Simulation summary

At the PET-OMat-S (machine-learned potential) level, Ca3LaGe8 in P-4m2 shows a formation energy from the elements of -0.46 eV per atom.

At the GGA-PBE level, CoNiGeSi in Pmm2 (remark: doubtful: it includes the strain energy of another functional's geometry) shows a formation energy from the elements of -0.23 eV per atom.

According to PBE+rVV10L, ordered GaP$_{0.5}$Sb$_{0.5}$ in P$\bar{4}$m2 (remark: doubtful: it includes the strain energy of another functional's geometry) has a formation energy from the elements of -0.18 eV per atom.

At the GGA-PBEsol level, Pb2HfTiO6 in P4mm shows a formation energy from the elements of -2.54 eV per atom.

At the GGA-PBE level, ordered Sb$_{2}$Se$_{1.5}$Te$_{1.5}$ in C2 (remark: doubtful: it includes the strain energy of another functional's geometry) shows a formation energy from the elements of -0.07 eV per atom.

According to optB86b-vdW, LuPtBi in P$\bar{4}$3m (remark: doubtful: it includes the strain energy of another functional's geometry) has a formation energy from the elements of -0.77 eV per atom.

At the PET-MAD-S 1.6 (machine-learned potential) level, BaCd$_{2}$CTe in P3m1 shows a formation energy from the elements of -0.10 eV per atom.

At the GGA-PBE level, K$_{3}$As$_{5}$O$_{9}$ in P31m shows a formation energy from the elements of -1.43 eV per atom.

According to GGA-PBE, Ni4TmAs2 in P4_2/mnm, tetragonal has a formation energy from the elements of -0.62 eV per atom.

According to PBE+U, BaP$_{2}$V$_{2}$O$_{8}$ in P$\bar{3}$ has a formation energy from the elements of -2.73 eV per atom.

At the DFT-LDA level, Cd4Te3Se in P-43m shows a formation energy from the elements of -0.40 eV per atom.

At the GGA-PBE level, normal spinel MnGa$_{2}$O$_{4}$ shows a formation energy from the elements of -1.73 eV per atom.